First-principles data

F on O's site in amorphous InGaZnO4 (cooled at 270 K/ps), at an O site originally bonded to Ga at 1.84 Å, Zn at 1.98 Å, Zn at 2.15 Å, In at 2.20 Å | DD-PBE0 (remark: a learned potential made the glass; not checked against measurements; one site in one model) | reaction energy of filling the O vacancy (negative if favourable) (from ½F2, charge 0 when empty and +1 when filled, Fermi level at the conduction band minimum): -3.84 eV | reaction energy of filling the O vacancy (negative if favourable) (from ½F2, charge +2 when empty and +1 when filled, Fermi level at the conduction band minimum): -5.51 eV